First-principles data

We ran HSE06 on KCoF3 [P4/mmm] and found that its total magnetic moment per atom is 0.00 μB per atom.
We ran LDA on SnMnAg<sub>2</sub>S<sub>4</sub> [I-42m] and found that its total magnetic moment per atom is 0.56 μB per atom.